{"compound": "Sb4Si3GeS4", "space_group": "I-42m", "method": "SCAN", "remark": "doubtful: it includes the strain energy of another functional's geometry", "E_f [eV/atom]": 0.27}